r2SCAN + Landauer transport predicts that Mg at the Σ3 (111)[1-10] STGB in bcc Mo (substituting for Mo, 1.45 solute atoms per nm²) (remark: this method missed its lab check on pure metals' clean boundaries; may not be converged) has an increase in resistance-area product over the clean boundary of 0.023 fΩ m², a resistance-area product of 0.809 fΩ m², an average reflection probability R of 49.5 % and a Landauer conductance divided by cross-sectional area of 0.6116 ×10¹⁵ S/m².
LAK + Landauer transport predicts that Cu at the Σ11 (113)[1-10] symmetric tilt grain boundary in fcc Rh (substituting for Rh, 2.78 solute atoms per nm²) (remark: the same calculation in r2SCAN missed its lab check on pure metals' clean boundaries; may not be converged) has an increase in resistance-area product over the clean boundary of 0.085 fΩ m², a resistance-area product of 0.271 fΩ m², an average reflection probability R of 39.3 % and a Landauer conductance divided by cross-sectional area of 1.450 ×10¹⁵ S/m².
LAK + Landauer transport gives Cl at the (11-22)[1-100] symmetric tilt boundary in hexagonal close-packed Ru (substituting for Ru, 1.06 solute atoms per nm²) (remark: the same calculation in r2SCAN missed its lab check on pure metals' clean boundaries; may not be converged) an increase in resistance-area product over the clean boundary of 0.094 fΩ m², a resistance-area product of 0.487 fΩ m², an average reflection probability R of 45.1 % and a Landauer conductance divided by cross-sectional area of 0.9251 ×10¹⁵ S/m².
LAK + Landauer transport gives H at the Σ13 (320)[001] symmetric tilt grain boundary in fcc Cu (interstitial, 4.34 solute atoms per nm²) (remark: the same calculation in r2SCAN missed its lab check on pure metals' clean boundaries; may not be converged) an increase in resistance-area product over the clean boundary of 0.081 fΩ m², a resistance-area product of 0.202 fΩ m², an average reflection probability R of 19.0 % and a Landauer conductance divided by cross-sectional area of 0.9419 ×10¹⁵ S/m².
PBEsol + Landauer transport gives F at the Σ5 (310)[001] symmetric tilt grain boundary in fcc Ir (substituting for Ir, 4.28 solute atoms per nm²) (remark: the same calculation in r2SCAN missed its lab check on pure metals' clean boundaries; the solute changed the boundary's structure; the functionals differ widely on the added resistance; may not be converged) an increase in resistance-area product over the clean boundary of 0.061 fΩ m², a resistance-area product of 0.845 fΩ m², an average reflection probability R of 63.5 % and a Landauer conductance divided by cross-sectional area of 0.7511 ×10¹⁵ S/m².